compound & case & method & remark & result \\
\hline
O_i at the Ge/Si(001) heterointerface & 1.69×10¹⁴ per cm² & r2SCAN & a nearly equal site gives another shift & energy relative to the main interface site (as an interstitial, in the interior of Si) 0.06 eV; energy relative to the main interface site (as an interstitial, in the interface) 0.00 eV; energy relative to the main interface site (as an interstitial, in the interior of Ge) 1.67 eV \\
H as an interstitial at the interface of C49-TiSi2(010) on Si0.5Ge0.5(001) & 1.62×10¹⁴ per cm² & r2SCAN & an idealized interface; this method failed its lab check & energy relative to the main interface site (as an interstitial, in the interior of Si0.5Ge0.5) 1.75 eV; energy relative to the main interface site (as an interstitial, in the interface) 0.00 eV; energy relative to the main interface site (as an interstitial, in the interior of C49-TiSi2) 1.05 eV \\
NiSi0.5Ge0.5(010)/Si0.5Ge0.5(001) interface with interstitial H & 1.62×10¹⁴ per cm² & r2SCAN & another sort of site lies lower; a nearly equal site gives another shift; an idealized interface; this method failed its lab check & energy relative to the main interface site (as an interstitial, in the interior of Si0.5Ge0.5) 1.22 eV; energy relative to the main interface site (in place of Si, in the first atomic layer of NiSi0.5Ge0.5) -0.25 eV; energy relative to the main interface site (as an interstitial, in the interface) 0.00 eV; energy relative to the main interface site (as an interstitial, in the interior of NiSi0.5Ge0.5) 0.47 eV \\
lead occupying the germanium site at the interface of GaAs grown on (110)-oriented germanium & 1.46×10¹⁴ per cm² & HSE06 & - & energy relative to the main interface site (in place of Ge, in the interior of Ge) 0.09 eV; energy relative to the main interface site (in place of Ge, in the second atomic layer of Ge) 0.07 eV; energy relative to the main interface site (in place of Ge, in the first atomic layer of Ge) 0.00 eV \\
Sb_Si substitutional impurity at the interface between TiC(111) and 4H-SiC(000-1) & 3.05×10¹⁴ per cm² & HSE06 & a nearly equal site gives another shift; an idealized interface; the same calculation in r2SCAN failed its lab check on Si and Ge & energy relative to the main interface site (in place of Si, in the interior of 4H-SiC) 0.14 eV; energy relative to the main interface site (in place of Si, in the fourth atomic layer of 4H-SiC) 0.00 eV; energy relative to the main interface site (in place of Si, in the second atomic layer of 4H-SiC) 0.05 eV \\
oxygen interstitial at the TiSi(001)/Si(111) interface & 1.95×10¹⁴ per cm² & HSE06 & the contact is strongly strained; this method puts another site lower; an idealized interface; the same calculation in r2SCAN failed its lab check & energy relative to the main interface site (as an interstitial, in the interior of Si) -0.04 eV; energy relative to the main interface site (as an interstitial, in the interface) -0.11 eV; energy relative to the main interface site (as an interstitial, in the interior of TiSi) 0.67 eV \\
Si0.5Ge0.5 on (111) Si with Al substitution for either Ge or Si at the interface & 1.95×10¹⁴ per cm² & HSE06 & the alloy is an ordered stand-in & energy relative to the main interface site (in place of Si, in the interior of Si) 0.34 eV; energy relative to the main interface site (in place of Si, in the second atomic layer of Si0.5Ge0.5) 0.00 eV; energy relative to the main interface site (in place of Si, in the interior of Si0.5Ge0.5) -0.03 eV \\
La_Si at the abrupt SiO2/Si(111) interface & 1.95×10¹⁴ per cm² & r2SCAN & energies inside the insulator are largely the cost of charging the slab; a lone dopant may differ; an idealized interface; this method failed its lab check & energy relative to the main interface site (in place of O, in the interior of SiO2) 2.83 eV \\